- L12 Tl3La in Pm-3m: derived from the RPA on formation and cohesion (on PBEsol's orbitals) E_form(RPA) of the compound, normalized to one Tl atom -0.53 eV